Q: What does r²SCAN give for monoclinic GaAu4Ba [C2/m]?
A: The C_abs/V of a small sphere in water (400–700 nm) is 28 μm²/μm³ and the C_abs/V of a small sphere in water (700–1350 nm) is 4.4 μm²/μm³.

Q: What does r²SCAN+rVV10 give for monoclinic C11H11ClN2O [P2_1]?
A: The effective mass of electrons at an angle of 9° to [10−1] is 4.7 m_e, the electron effective mass along b is 20 m_e and the effective mass of electrons at an angle of 22° to [101] is 27 m_e.

Q: What does r²SCAN+U give for cubic MnF3 [Pm-3m]?
A: The interband imaginary permittivity ε″ at 0.5 eV is 2.7, the interband imaginary permittivity ε″ at 0.75 eV is 3.0, the interband imaginary permittivity ε″ at 1 eV is 3.7, the interband imaginary permittivity ε″ at 1.25 eV is 4.4, the interband imaginary permittivity ε″ at 1.5 eV is 4.1 and the interband imaginary permittivity ε″ at 2 eV is 1.6.

Task: estimate the HSE06 result for monoclinic CdCaCl4 [P2/m].
Answer: calculated VBM–CBM gap 5.27 eV

Q: What does r²SCAN+U+rVV10 shifted to the HSE06 gap give for orthorhombic CrRb2Cl3F [Immm]?
A: The RI at 589 nm (along a) is 1.60, the RI at 589 nm (along b) is 1.78 and the n (E ∥ c, λ = 589 nm) is 1.67.

Task: estimate the r²SCAN result for tetragonal AgPt2Pd3 [P4/mmm].
Answer: local magnetic moment on Pt 0.30 μ_B

Task: estimate the r²SCAN+rVV10 result for triclinic C12H12Br2CuN2O3 [P-1].
Answer: Cu–O nearest-neighbor distance 1.90 Å

Q: What does r²SCAN give for rhombohedral Pt7Ca3B2 [R-3m]?
A: The electronic density of states at the Fermi level N(E_F) is 0.19 per eV per atom.